Compound	Case	Method	Remark	Imaginary wavenumber of H with the host held fixed, lowest of its three modes [cm^-1]	Partial-Hessian vibrational frequency (only the H atom displaced, middle of three modes) [cm^-1]	ν_max of the three H modes (host fixed) [cm^-1]
single H atom inserted into amorphous Ta4N	in one cell, at the highest saddle of the easiest endless path, with nearby atoms Ta 1.83, Ta 1.92, Ta 1.95 Å away	r²SCAN	a learned potential made the glass	452	1252	1891